Computed values

formula	symmetry	system	theory	DD-RSH-CAM ionization potential [eV]	DD-RSH-CAM electron affinity [eV]
Cs3LuH6	P-1	(101) surface	DD-RSH-CAM, as a correction to r2SCAN	4.98	-0.34